Computed values

rev-vdW-DF2//r²SCAN+rVV10 predicts that the reaction O-H* + Ru(chd)(CO)3 → O-Ru(CO)3(chd·H)* (Ru(chd)(CO)3 = tricarbonyl(1,3-cyclohexadiene)ruthenium) at a full inhibitor layer of bis(dimethylamino)dimethylsilane (bound by SiMe2(NMe2)2 + H* → SiC4H12N* + C2H7N; 2.1 per nm²) on amorphous SiO2 with 4.1 OH per 100 Å² of surface (cell footprint 1.45 nm²) (remark: not checked against measurements; from a constrained structure, not a true saddle; one patch of a glass that a learned potential made; the slab has a lower form) has an energy of the transition state with respect to the separated reactants of 4.02 eV, a barrier height measured from the adsorbed state of 4.70 eV and a ΔETS, inhibited minus uninhibited surface, each at its best site of 4.06 eV.
r²SCAN+rVV10 gives the reaction [C2H6N]* + HfCp2Me2 → Me* + [C2H6N]Hf(C5H5)2Me (HfCp2Me2 = bis(cyclopentadienyl)dimethylhafnium) at a full inhibitor layer of bis(dimethylamino)dimethylsilane (bound by SiMe2(NMe2)2 → SiC4H12N* + C2H6N*; 1.3 per nm²) on clean (110) facet of W (cell footprint 1.48 nm²) (remark: not checked against measurements) an energy of the transition state with respect to the separated reactants of 1.36 eV, a barrier height measured from the adsorbed state of 2.12 eV, an energy of the adsorbed products relative to the separated reactants of -0.55 eV and a reaction energy from the separated reactants to the separated products of 0.26 eV.
optB88-vdW//r²SCAN+rVV10 gives the reaction [C2H3O2]* + Ru(C6H6)(chd) → [C2H3O2]Ru(C6H6)* + chd (Ru(C6H6)(chd) = (benzene)(1,3-cyclohexadiene)ruthenium) at a full inhibitor layer of acetic acid (bound by AcOH → C2H3O2* + ½ H2; 7.6 per nm²) on clean (0001) facet of Ru (cell footprint 1.57 nm²) (remark: not checked against measurements; from a constrained structure, not a true saddle; the true top may be higher) an energy of the transition state with respect to the separated reactants of 2.42 eV and a barrier height measured from the adsorbed state of 2.95 eV.
optB88-vdW//r²SCAN+rVV10 predicts that the reaction [C2H3O2]* + RuCp2 → C5H5* + [C2H3O2]Ru(C5H5) (RuCp2 = bis(cyclopentadienyl)ruthenium) at a full inhibitor layer of acetic acid (bound by AcOH + NH2* → C2H3O2* + NH3; 4.3 per nm²), less one molecule per cell, on amorphous Si3N4 with surface densities of 4.3 NH2 and 4.3 NH per nm² (cell footprint 1.16 nm²) (remark: not checked against measurements; from a constrained structure, not a true saddle; its edge-sharing tetrahedra may be unusually reactive; one patch of a glass that a learned potential made; the slab has a lower form) has an energy of the transition state with respect to the separated reactants of 3.76 eV and a barrier height measured from the adsorbed state of 4.72 eV.
rev-vdW-DF2//r²SCAN+rVV10 gives the reaction O-H* + HfCp2Me2 → O-Hf(C5H5)2Me* + CH4 (HfCp2Me2 = bis(cyclopentadienyl)dimethylhafnium) at a full inhibitor layer of butanethiol (bound by BuSH + OH* → C4H9S* + H2O; 3.3 per nm²), less one molecule per cell, on amorphous HfO2 with 6.7 OH per nm² (1.19 nm² cell) (remark: not checked against measurements; one patch of a glass that a learned potential made; the top may be a constrained point on the way into the layer) an energy of the transition state with respect to the separated reactants of -0.26 eV and a ΔETS, inhibited minus uninhibited surface, each at its best site of 0.01 eV.
r²SCAN+rVV10 predicts that the reaction O-[C3H9Si]* + GaMe3 → O-GaMe2* + [C3H9Si]Me (GaMe3 = trimethylgallium) at a full inhibitor layer of (dimethylamino)trimethylsilane (bound by SiMe3(NMe2) + H* → SiC3H9* + C2H7N; 2.7 per nm²), less one molecule per cell, on amorphous Al2O3 with 7.2 OH per nm² (1.11 nm² cell) (remark: not checked against measurements; an unconfirmed saddle; one patch of a glass that a learned potential made; the slab has a lower form) has an energy of the transition state with respect to the separated reactants of 1.00 eV and a barrier height measured from the adsorbed state of 2.29 eV.